First-principles data

- amorphous Al₂O₃ with 7.2 OH/nm², WCl5 adsorbed on a full inhibitor layer of bis(dimethylamino)dimethylsilane (bound by SiMe2(NMe2)2 + H* → SiC4H12N* + C2H7N; 1.8 per nm²), less one molecule per cell,, 1.11 nm² cell: transition-state theory on rev-vdW-DF2//r²SCAN+rVV10 (remark: not checked against measurements; one patch of a glass that a learned potential made; the slab has a lower form; with estimated vibrations) Arrhenius activation energy of molecular desorption at 400 °C 1.51 eV, log10(k_des/s⁻¹) for molecular desorption at 250 °C 3.5, log10(k_des/s⁻¹) for molecular desorption at 400 °C 6.8, log10(k_des/s⁻¹) for molecular desorption at 550 °C 8.8
- gas-phase dissociative ionization e⁻ + SiEtF3 → SiEtF2⁺ + F + 2 e⁻: B2GP-PLYP-D3(BJ)//ωB97X-D3(BJ) (remark: not checked against measurements) 0 K thermochemical limit for the reaction 14.45 eV
- Ge, gold interstitial defect, charge +1, no free-carrier scattering, 1e20 defects/cm³: r²SCAN + T-matrix and Boltzmann transport (remark: this method missed its lab check on dopants that give free carriers; rough, as an atom is too loosely held to be harmonic) phonon thermal conductivity degradation (T = 300 K) 58 %, increase in thermal resistivity at room temperature 23 m K/kW
- amorphous indium gallium zinc oxide with an atomic ratio of In:Ga:Zn = 2:1:2, O atom (bonded to 1 In, 1 Ga and 1 Zn; to 2 In, 1 Ga and 1 Zn without the defect; 2.86 Å from the defect) at an O vacancy holding two H (charge 0; as two H on metals; the missing O was bonded to 2 In, 1 Ga and 1 Zn; nearest metals Zn at 1.9 Å, In at 2.2 Å, Ga at 2.3 Å, In at 2.6 Å and Zn at 3.1 Å): LAK on r²SCAN geometries (remark: such values missed their lab check; a learned potential made the glass; includes a lasting rearrangement of the glass) C_Q (e²qQ/h) of ¹⁷O -2.18 MHz
- individual Ru atom on the (110) surface of W: r²SCAN+rVV10 (remark: this method missed its lab check on barriers) activation energy for adatom hopping along the easiest direction 0.876 eV
- otherwise clean Si(001)-2×1 with one P atom occupying the closest equivalent top site that is not bonded to the site, reaction SiH2Cl* → SiHCl* + H* (decomposition of an adsorbed fragment; the group's H moves to a surface Si atom that is three or more bonds from its site, and its Si atom bonds to a surface Si atom that is two bonds from its site) at the two atoms of one dimer (Si-SiH2Cl and Si-Cl), 2.36 nm² cell: RPBE//r²SCAN+rVV10 (remark: r2SCAN+rVV10 missed its lab check on barriers; a bare dimer is flat rather than buckled in some state; a lower path may exist; its electronic state is in doubt) activation barrier 1.27 eV, activation energy of the reverse reaction 1.50 eV
- CH₃C(CH)CH adsorbed on the Si-terminated (10-11) surface of hexagonal MoSi₂: RPBE//rev-vdW-DF2 (remark: the same calculation in rev-vdW-DF2 missed its lab check) energy of formation from CH₄(g) and H₂(g) 4.22 eV
- TiSi₂ (Fddd), random substitution of silicon by phosphorus, 11.9 per 100 lattice sites, or 18% of the Si sites: GGA-PBEsol shortest P–P distance 2.50 Å, shortest P–Ti distance 2.45 Å, shortest P–Si distance 2.42 Å, shortest Ti–Ti distance 2.99 Å, shortest Ti–Si distance 2.49 Å, shortest Si–Si distance 2.45 Å
- single W atom adsorbed on a suspended 2H-WSe₂ monolayer: HSE (remark: the same atoms are lower as another defect; such sites, shapes and spins missed their lab check) total spin moment, charge state +2 0.0 μ_B, total spin moment, charge state +1 1 μ_B, total spin moment, charge state 0 0.0 μ_B, total spin moment, charge state -1 1 μ_B, total spin moment, charge state -2 0.0 μ_B
- Rh₂Si(1 1 0) surface (Pnma), outer planes as cut: Rh/Rh/Rh/Si at depths of 0.0/0.2/0.6/0.8 Å, axes: 5.5 × 3.9 × 7.4 Å: RPBE//rev-vdW-DF2 (remark: not checked against measurements) surface energy (at mid-range chemical potentials) 2.0 J/m^2
- isolated system of one neutral rubidium atom and one neutral antimony atom, lowest electronic state found, relative to the separate atoms: scalar-relativistic CCSD(T) (remark: not checked against measurements) two-body interaction energy at 0.4 Å separation 5291.3 eV, two-body interaction energy at 0.45 Å separation 3747.9 eV, two-body interaction energy at 0.5 Å separation 2746.9 eV, two-body interaction energy at 0.6 Å separation 1589.1 eV, two-body interaction energy at 0.7 Å separation 962.3 eV, two-body interaction energy at 0.8 Å separation 584.6 eV
- ZnO, substitutional vanadium impurity at the zinc site, charge +3, no free-carrier scattering, averaged over directions: PBEsol (partly with r²SCAN force constants) + T-matrix and Boltzmann transport (remark: the same calculation in r2SCAN missed its lab check on dopants that give free carriers; the defect's scattering is probably a little low) defect density required to reduce the lattice thermal conductivity by 10% at room temperature 8.2e+18 cm^-3, defect density required to reduce the lattice thermal conductivity by 50% at room temperature 1.3e+20 cm^-3
- RuAl(110) surface carrying 4.0 adsorbed sulfur atoms per nm², with no adsorbates beforehand, reaction S(g) → S(surface), 1.00 nm² cell: r²SCAN+rVV10 (remark: this method missed its lab check; r2SCAN+rVV10's magnetism here may be an artefact) mean ΔE_rxn from zero up to this coverage -5.62 eV
- an intermediate of the gas-phase insertion HfF4 + SiCl2 → Hf(SiCl2F)F3, singlet, with both the old and the new bonds: ωB97X-D3(BJ) S_rel (298 K, 1 bar, separated reactants as zero) -163.2 J/(mol K), r(Hf–Cl) for the extra bond linking the two reactants 2.67 Å, bond order (Mayer) of the additional Hf···Cl bonding interaction between the reactants 0.40, Hirshfeld charge of the first reactant fragment -0.16 e
- amorphous InGaZnO₄ with an OH coverage of 6.9 nm⁻², etch step *Ga + *OH + HF(g) + HF(g) → *Ga-F + HF(g) + H2O(g) (HF turning OH into H2O, with a second HF as the proton's relay, with its F going to Ga), 1.16 nm² cell: ωB97M-V//r²SCAN+rVV10 (remark: not checked against measurements; a barrierless path may exist; a higher saddle may lie on the way; one patch of a glass that a learned potential made; the product is barely a minimum; the saddle covers only a later part of the step; the saddle covers only part of the step; the surface is metastable, as it has a lower form) backward barrier from the adsorbed product state 0.02 eV
- a free-standing (111) film of 5 cation layers cut from polar orthorhombic (Pca21) ZrO2, polar axis c, in-plane lattice relaxed, with areas as cut, with 1 × (OH⁻ added on the positive face and H⁺ added on the negative face) per 46 Å² cell: r²SCAN+rVV10 (remark: not checked against measurements) average bond length d_avg in cation layer 1 counted from the face on the positive side of the polarization 2.145 Å, average bond length d_avg in cation layer 2 counted from the face on the positive side of the polarization 2.141 Å, average bond length d_avg in cation layer 3 counted from the face on the positive side of the polarization 2.139 Å, average bond length d_avg in cation layer 4 counted from the face on the positive side of the polarization 2.138 Å, average bond length d_avg in cation layer 5 counted from the face on the positive side of the polarization 2.115 Å
- lone Ru adatom at a step of Cu(100) whose edge runs along a close-packed row: transition-state theory on r²SCAN+rVV10 (remark: this method missed its lab check on barriers; the adatom is metastable, as it's lower once it enters or rearranges the surface) k_terrace per path for hopping (T = 25 °C) 0.59 s⁻¹, k_terrace per path for hopping (T = 100 °C) 220 s⁻¹, k_terrace per path for hopping (T = 250 °C) 190000 s⁻¹, k_terrace per path for hopping (T = 400 °C) 8e+06 s⁻¹
- adsorbed acac layer on Ni/Si-terminated NiSi(111), 1.16 nm² cell, acac: acetylacetonate: optB88-vdW//rev-vdW-DF2 (remark: not checked against measurements) average formation energy per adsorbate at a coverage of 1.7 nm⁻², relative to gas-phase CH₄, H₂O and H₂ 3.05 eV, average formation energy per adsorbate at a coverage of 2.6 nm⁻², relative to gas-phase CH₄, H₂O and H₂ 3.03 eV, average formation energy per adsorbate at a coverage of 4.3 nm⁻², relative to gas-phase CH₄, H₂O and H₂ 4.09 eV
- dissociative (e,2e) reaction of gas-phase SbF₄ leading to neutral SbF₃ and the F⁺ ion: ωB97M-V//ωB97X-D3(BJ) (remark: not checked against measurements) 0 K thermochemical limit for the reaction 19.06 eV
- polar orthorhombic (Pca21) ZrO₂ with Ba on 3.12% of the cation sites and compensating vacancies on 1.56% of the O sites, (111) film at -1% biaxial strain, one quasi-random Zr31BaO63 cell, uniform polarization reversal with the polar and spacer layers swapping roles: DFT-LDA (remark: the same calculation in r2SCAN+rVV10 missed its lab check; real films switch at far lower fields) intrinsic coercive field from max. dE/dP along the path, forward switching 8.7 MV/cm, ideal coercive field from the steepest point of the switching energy profile, backward 4.6 MV/cm
- Si₃N₄ on polar-face Al₀.₂₅Ga₀.₇₅N, N vacancy (charge +1; 1.4 Å into the amorphous Si3N4 from the interface at the N face (000-1) of Al0.25Ga0.75N; nearest its centre are Si at 1.7 Å, Si at 1.7 Å and N at 2.6 Å) in a stack: PBEsol on HSE06 geometries (remark: atoms' shifts narrowly missed their lab check; one small model of the interface; atoms move off their sites) defect-induced ΔE_B(Si 2p) (initial state, one atom 1.7 Å from the defect center, lower of 2 distinct values there) 0.02 eV, initial-state contribution to the defect-induced Si 2p binding-energy shift ΔE_B of an individual atom 1.7 Å from the defect center (algebraically higher of 2 distinct shifts at that distance) 0.10 eV, mean initial-state N 1s core-level shift (CLS) in binding energy due to the defect for 2 atoms at 2.6 Å from its centre (lower in value of 2 inequivalent sets there) 0.34 eV, initial-state contribution to the defect-induced N 1s binding-energy shift ΔE_B, averaged over 2 atoms 2.6 Å from the defect center (algebraically higher of 2 distinct shifts at that distance) 0.46 eV, defect-induced ΔE_B(N 1s) (initial state, one atom 3.0 Å from the defect center, lower of 2 distinct values there) 0.03 eV, initial-state contribution to the defect-induced N 1s binding-energy shift ΔE_B of an individual atom 3.0 Å from the defect center (algebraically higher of 2 distinct shifts at that distance) 0.49 eV
- amorphous In-Ga-Zn oxide (In:Ga:Zn = 1:1:2), In atom (with a share of the trapped electrons; neighbours O at 2.19, 2.22, 2.23 and 2.42 Å; nearest metal Zn at 2.85 Å; 3.47 Å from the defect) at an O vacancy holding one H (charge -1; as H on metal; the missing O was bonded to 1 In, 1 Ga and 2 Zn; nearest metals Zn at 2.0 Å, Ga at 2.0 Å, In at 2.1 Å, Zn at 2.3 Å and Zn at 3.4 Å): LAK on r²SCAN geometries (remark: such values missed their lab check, which had only other elements; a learned potential made the glass; it may ionize in a larger cell; metals trap two of the electrons, and in HSE06 such forms are almost never as stable as charge +1) ¹¹⁵In nuclear quadrupole coupling constant (C_Q) 384 MHz, η_Q 0.59
- orthorhombic Pca2_1 ZrO₂ doped with Si on 3.12% of the cation sites, with uncompensated vacancies on 3.12% of the O sites, stress-free, one quasi-random Zr31SiO62 cell, single domain, axis 1 the long one and 3 along the polarization as counted from fluorite: DFT-LDA (remark: not checked against measurements) d33 -5.9 pm/V, d31 0.3 pm/V, d32 -1.9 pm/V, d15 -1.4 pm/V, d24 10.0 pm/V, effective d33,f of a film clamped by its substrate, along c -6.49 pm/V
- WCl₆ on Ir(111) with one fcc-hollow O per four surface Ir atoms in a (2×2) arrangement, coverage 0.98 per nm², intact: rev-vdW-DF2 (remark: partly dissociated, with a bond stretched by over 18%; at best metastable, as a reacted form is lower in r2SCAN+rVV10) shortest interfacial Cl-Ir bond, adsorbate Cl to substrate Ir 2.43 Å